Calculated properties

Within r2SCAN+rVV10, Mg-doped, O-deficient tetragonal Hf₀.₅Zr₀.₅O₂ (P42/nmc) with Mg on 3.12% of cation sites and compensating vacancies on 1.56% of O sites (lattice-matched to the polar phase's (001) plane under 0% biaxial strain, own minimum-energy orientation, cation disorder from a single Zr₁₆Hf₁₅MgO₆₃ SQS) (remark: not checked against measurements) is found to have a smallest pseudocubic lattice constant of 5.038 Å, an intermediate axis length of the pseudocubic unit cell of 5.065 Å and a largest of the three pseudocubic cell lengths of 5.241 Å.

ZrO₂, tetragonal, S.G. P42/nmc, 37.5% of cation sites occupied by Ce (zero stress, one Zr₂₀Ce₁₂O₆₄ special quasirandom structure (SQS)) was studied in r2SCAN+rVV10, where its smallest pseudocubic lattice constant equals 5.213 Å, its intermediate axis length of the pseudocubic unit cell equals 5.219 Å and its largest of the three pseudocubic cell lengths equals 5.291 Å.